DFT results

In3Y2Ge (space group #25) by DFT-r2SCAN → mean Bader charge (Y) 1.53 e, mean Bader charge (In) -0.64 e, mean Bader charge (Ge) -1.14 e
AlGa2Au4Ca (space group #166) by DFT-r2SCAN → mean Bader charge (Ca) 1.45 e, mean Bader charge (Au) -1.07 e, mean Bader charge (Ga) 0.42 e, mean Bader charge (Al) 1.98 e
AuCuSrP (space group #129) by DFT-r2SCAN → mean Bader charge (Sr) 1.42 e, mean Bader charge (Cu) 0.22 e, mean Bader charge (Au) -0.46 e, mean Bader charge (P) -1.18 e
Al2Ni4La3 (space group #12) by DFT-r2SCAN → mean Bader charge (La) 1.23 e, mean Bader charge (Ni) -1.36 e, mean Bader charge (Al) 0.88 e
KTP-type thallium titanyl phosphate by DFT-r2SCAN → mean Bader charge (Tl) 0.85 e, mean Bader charge (Ti) 2.39 e, mean Bader charge (P) 3.88 e, mean Bader charge (O) -1.42 e
VZrAgO5 (space group #15) by DFT-r2SCAN → mean Bader charge (Ag) 0.72 e, mean Bader charge (Zr) 2.73 e, mean Bader charge (V) 2.29 e, mean Bader charge (O) -1.15 e
RhY5Se4 (space group #139) by DFT-r2SCAN → mean Bader charge (Y) 1.70 e, mean Bader charge (Rh) -2.16 e, mean Bader charge (Se) -1.59 e
Au3Sr2Ge (space group #25) by DFT-r2SCAN → mean Bader charge (Sr) 1.45 e, mean Bader charge (Au) -0.86 e, mean Bader charge (Ge) -0.32 e
Sc7Pt2S2 (space group Imm2) by DFT-r2SCAN → mean Bader charge (Sc) 1.38 e, mean Bader charge (Pt) -3.10 e, mean Bader charge (S) -1.71 e
TlBSe3 (space group #9) by DFT-r2SCAN → mean Bader charge (Tl) 0.61 e, mean Bader charge (B) 0.83 e, mean Bader charge (Se) -0.48 e
Ni2La2Ge2C (space group #12) by DFT-r2SCAN → mean Bader charge (La) 1.54 e, mean Bader charge (Ni) -0.24 e, mean Bader charge (Ge) -0.66 e, mean Bader charge (C) -1.28 e
Am2Se2S (space group #63) by r²SCAN+rVV10 → mean Bader charge (Am) 1.65 e, mean Bader charge (Se) -1.08 e, mean Bader charge (S) -1.14 e
MgAg4Al2 (space group I4/mmm) by DFT-r2SCAN → mean Bader charge (Mg) 1.56 e, mean Bader charge (Ag) -0.94 e, mean Bader charge (Al) 1.11 e
Ba8As5Cl (space group #82) by r²SCAN+rVV10 → mean Bader charge (Ba) 1.27 e, mean Bader charge (As) -1.86 e, mean Bader charge (Cl) -0.89 e
BiLiNa2 (space group #194) by r²SCAN+rVV10 → mean Bader charge (Na) 0.78 e, mean Bader charge (Li) 0.86 e, mean Bader charge (Bi) -2.41 e
Al11IrY (space group #12) by DFT-r2SCAN → mean Bader charge (Y) 1.57 e, mean Bader charge (Ir) -5.34 e, mean Bader charge (Al) 0.34 e
Ba4Te3Se (space group Pmmm) by r²SCAN+rVV10 → mean Bader charge (Ba) 1.42 e, mean Bader charge (Te) -1.41 e, mean Bader charge (Se) -1.46 e
Ca3Cs2Br8 (space group #12) by r²SCAN+rVV10 → mean Bader charge (Cs) 0.86 e, mean Bader charge (Ca) 1.57 e, mean Bader charge (Br) -0.80 e
Rh2CuB (space group Cmcm) by DFT-r2SCAN → mean Bader charge (Rh) -0.18 e, mean Bader charge (Cu) 0.17 e, mean Bader charge (B) 0.18 e
KNpF6 (space group P-31c) by r²SCAN+U → mean Bader charge (K) 0.93 e, mean Bader charge (Np) 3.05 e, mean Bader charge (F) -0.66 e
AlNi3Si (space group #12) by DFT-r2SCAN → mean Bader charge (Ni) -0.79 e, mean Bader charge (Al) 2.01 e, mean Bader charge (Si) 0.36 e
α-molybdenum(III) chloride by r²SCAN+U+rVV10 → mean Bader charge (Mo) 1.74 e, mean Bader charge (Cl) -0.58 e
SrY2PtO6 (space group P21/c) by DFT-r2SCAN → mean Bader charge (Sr) 1.58 e, mean Bader charge (Y) 2.22 e, mean Bader charge (Pt) 1.57 e, mean Bader charge (O) -1.27 e
LaNiRh4Sn2 (space group R-3m) by DFT-r2SCAN → mean Bader charge (La) 1.47 e, mean Bader charge (Ni) 0.25 e, mean Bader charge (Rh) -0.71 e, mean Bader charge (Sn) 0.55 e
Ca2HfTiAs4 (space group P2/m) by DFT-r2SCAN → mean Bader charge (Ca) 1.40 e, mean Bader charge (Hf) 1.87 e, mean Bader charge (Ti) 1.59 e, mean Bader charge (As) -1.57 e
IrNi4Co5 (space group #1) by DFT-r2SCAN → mean Bader charge (Co) 0.20 e, mean Bader charge (Ni) -0.07 e, mean Bader charge (Ir) -0.74 e
SnZn3Ca2 (space group #69) by DFT-r2SCAN → mean Bader charge (Ca) 1.36 e, mean Bader charge (Zn) -0.53 e, mean Bader charge (Sn) -1.15 e
Pt9Ho2Ge3 (space group #15) by DFT-r2SCAN → mean Bader charge (Ho) 1.80 e, mean Bader charge (Pt) -0.64 e, mean Bader charge (Ge) 0.71 e
Pd3Sr5 (space group #140) by DFT-r2SCAN → mean Bader charge (Sr) 1.16 e, mean Bader charge (Pd) -1.91 e
Tl4GeBr6 (space group P4/mnc) by r²SCAN+rVV10 → mean Bader charge (Tl) 0.67 e, mean Bader charge (Ge) 0.97 e, mean Bader charge (Br) -0.61 e
AuNb3N (space group #63) by DFT-r2SCAN → mean Bader charge (Nb) 1.14 e, mean Bader charge (Au) -1.61 e, mean Bader charge (N) -1.80 e
Ta2Cs3AsS11 (space group #14) by r²SCAN+rVV10 → mean Bader charge (Cs) 0.84 e, mean Bader charge (Ta) 2.10 e, mean Bader charge (As) 0.79 e, mean Bader charge (S) -0.68 e